When a MnFe6Al5(010) slab [#65] (18.0 Å thin film) is calculated with PBEsol, the density of states within about 0.2 eV of the Fermi energy is 1.164 states/eV per atom, the spin polarisation of the electronic states near the Fermi level is -20.41 % and the largest single-site spin moment (m_max) is 1.884 μB.

We ran BEEF-vdW on a La3PdGe3(100) slab [#44] (10.6 Å thin film) and found that its density of states within about 0.2 eV of the Fermi energy is 0.745 states/eV per atom.

When the (100) surface of Sc4TiN4 [I4/m] (7.0 Å film) is calculated with HISS, the density of states within about 0.2 eV of the Fermi energy is 0.338 states/eV per atom.

We ran r²SCAN on a WGe2(101) slab [#139] (9.2 Å thin film) and found that its density of states within about 0.2 eV of the Fermi energy is 0.388 states/eV per atom.

We ran PBEsol on a (0001)-oriented slab of Sc3Zr (thickness of about 8 Å, with substitution of the outermost Sc by Lu) and found that its density of states within about 0.2 eV of the Fermi energy is 1.550 states/eV per atom.

We ran HSE06 on an Y2Sb(100) slab [#129] (6.6 Å thin film) and found that its density of states within about 0.2 eV of the Fermi energy is 0.823 states/eV per atom.

We ran PBEsol on Ti2VSn [#123] and found that its density of states within about 0.2 eV of the Fermi energy is 0.814 states/eV per atom, its average Fermi velocity is 2.972 10⁵ m/s, its Hill shear modulus is 60.71 GPa, its VRH Young's modulus is 158.3 GPa, its elastic modulus C11 is 193.8 GPa and its elastic modulus C12 is 112.4 GPa.

We ran HSE06 on Pd5Sn [#12] and found that its density of states within about 0.2 eV of the Fermi energy is 0.369 states/eV per atom.